DFT results

Q: What does harmonic transition-state theory on rev-vdW-DF2 give for the reaction Cu(hfac)2* → Cu(hfac)* + hfac* on Al-terminated θ-CuAl2(001) precovered with 2.7 C2H5 per nm² (1.83 nm² cell, hfac: hexafluoroacetylacetonate) (remark: this method missed its lab check on clean surfaces' barriers; the surface itself rearranges; it may split as it lands; DFT didn't follow the whole path; may be too fast, as any rise to the separated fragments isn't counted)?
A: The log10(kf/s⁻¹) at 200 °C is 9.1, the log10(kf/s⁻¹) at 300 °C is 9.7 and the log10(kf/s⁻¹) at 400 °C is 10.2.

Task: estimate the harmonic transition-state theory on RPBE//rev-vdW-DF2 result for cyclo[C(CH2CH3)CHCH(O)CHCHCH]* + * → cyclo[C(CHCH3)CHCH(O)CHCHCH]* + H* over Mo(111).
Answer: log10(kf/s⁻¹) at 200 °C 11.1, log10(kf/s⁻¹) at 300 °C 11.4, log10(kf/s⁻¹) at 400 °C 11.6 and log10 of the reverse rate constant in s⁻¹ at 300 °C, per site at unit coverages 9.0

Q: What does harmonic transition-state theory on optB88-vdW//rev-vdW-DF2 give for the reaction C2H6* → C2H5* + H* on Si-terminated tetragonal MoSi2(112) (remark: the same calculation in rev-vdW-DF2 missed its lab check on barriers)?
A: The log10(kf/s⁻¹) at 200 °C is -2.7, the log10(kf/s⁻¹) at 300 °C is -0.3, the log10(kf/s⁻¹) at 400 °C is 1.4, the log10 of the reverse rate constant in s⁻¹ at 300 °C, per site at unit coverages is -5.9 and the log10 of the reaction probability per incident gas molecule at 300 °C is -11.8.

Task: estimate the harmonic transition-state theory on rev-vdW-DF2 result for the reaction cyclo[C(C(C)2)CCC(CH3)(O)CHCH]* → cyclo[C(CC)CCC(CH3)(O)CHCH]* + C* on Ru(10-11) (remark: this method missed its lab check on barriers).
Answer: log10(kf/s⁻¹) at 200 °C 6.2, log10(kf/s⁻¹) at 300 °C 7.5, log10(kf/s⁻¹) at 400 °C 8.4 and log10 of the reverse rate constant in s⁻¹ at 300 °C, per site at unit coverages 0.2

Q: What does harmonic transition-state theory on optB88-vdW//rev-vdW-DF2 give for the surface dissociation step CH2CHCH* + * → CHCHCH* + H* on Co/Si-terminated CoSi2(110) (remark: the same calculation in rev-vdW-DF2 missed its lab check on barriers)?
A: The log10(kf/s⁻¹) at 200 °C is 4.4, the log10(kf/s⁻¹) at 300 °C is 6.0, the log10(kf/s⁻¹) at 400 °C is 7.1 and the log10 of the reverse rate constant in s⁻¹ at 300 °C, per site at unit coverages is 2.6.

Q: What does harmonic transition-state theory on RPBE//rev-vdW-DF2 give for the reaction AlH2I* → AlH2* + I* on Al/Co-terminated CoAl(110) (remark: the saddle is mainly another motion than the bond's breaking)?
A: The log10(kf/s⁻¹) at 200 °C is 2.2, the log10(kf/s⁻¹) at 300 °C is 3.9, the log10(kf/s⁻¹) at 400 °C is 5.1, the log10 of the reverse rate constant in s⁻¹ at 300 °C, per site at unit coverages is 5.2 and the log10 of the reaction probability per incident gas molecule at 300 °C is 0.0.

Task: estimate the harmonic transition-state theory on optB88-vdW//rev-vdW-DF2 result for surface decomposition of AlH(CH3)2Br* to Al(CH3)2Br* + H* on the Al termination of Al3Ta(110) (remark: the same calculation in rev-vdW-DF2 missed its lab check on barriers).
Answer: log10(kf/s⁻¹) at 200 °C 6.1, log10(kf/s⁻¹) at 300 °C 7.1, log10(kf/s⁻¹) at 400 °C 7.7 and log10 of the reverse rate constant in s⁻¹ at 300 °C, per site at unit coverages 9.3

Q: What does harmonic transition-state theory on rev-vdW-DF2 give for the reaction CH3CCHC* → CH2CCHC* + H* on Rh(111) (remark: this method missed its lab check on barriers)?
A: The log10(kf/s⁻¹) at 200 °C is 9.1, the log10(kf/s⁻¹) at 300 °C is 9.7, the log10(kf/s⁻¹) at 400 °C is 10.1 and the log10 of the reverse rate constant in s⁻¹ at 300 °C, per site at unit coverages is 7.5.

Task: estimate the harmonic transition-state theory on rev-vdW-DF2 result for CH2N(ads) → HCN(ads) + H(ads) on Si-terminated IrSi(011) (axes b < a < c) (remark: this method missed its lab check on barriers).
Answer: log10(kf/s⁻¹) at 200 °C 1.6, log10(kf/s⁻¹) at 300 °C 3.3, log10(kf/s⁻¹) at 400 °C 4.5 and log10 of the reverse rate constant in s⁻¹ at 300 °C, per site at unit coverages 3.8

Q: What does harmonic transition-state theory on optB88-vdW//rev-vdW-DF2 give for protonation of adsorbed acac by NH3* to form Hacac* and NH2* on Pt(111) (Hacac: acetylacetone (enol), acac: acetylacetonate) (remark: the same calculation in rev-vdW-DF2 missed its lab check on barriers; the barrier may be too low, as DFT didn't follow the whole path)?
A: The log10 k_fwd (s⁻¹ per site, unit coverages) at 200 °C is 2.9, the log10 k_fwd (s⁻¹ per site, unit coverages) at 300 °C is 4.5, the log10 k_fwd (s⁻¹ per site, unit coverages) at 400 °C is 5.7 and the log10 of the reverse rate constant in s⁻¹ at 300 °C, per site at unit coverages is 8.7.

Task: estimate the harmonic transition-state theory on rev-vdW-DF2 result for the cyclo[CH(SiCl3)CHCHCHCH](a) → Cp(a) + SiCl3(a) step on a Mo3Si(110) slab with Si termination (remark: this method missed its lab check on barriers).
Answer: log10(kf/s⁻¹) at 200 °C 8.3, log10(kf/s⁻¹) at 300 °C 9.1, log10(kf/s⁻¹) at 400 °C 9.7, log10 of the reverse rate constant in s⁻¹ at 300 °C, per site at unit coverages -1.8 and log10 of the reaction probability per incident gas molecule at 300 °C -2.4

Q: What does harmonic transition-state theory on r2SCAN+rVV10//rev-vdW-DF2 give for Ta(NH)Cl3* → TaNCl3* + H* on the N-terminated ε-TaN(10-11) surface (remark: the same calculation in rev-vdW-DF2 missed its lab check on barriers)?
A: The log10(kf/s⁻¹) at 200 °C is 6.6, the log10(kf/s⁻¹) at 300 °C is 7.8, the log10(kf/s⁻¹) at 400 °C is 8.7 and the log10 of the reverse rate constant in s⁻¹ at 300 °C, per site at unit coverages is -2.1.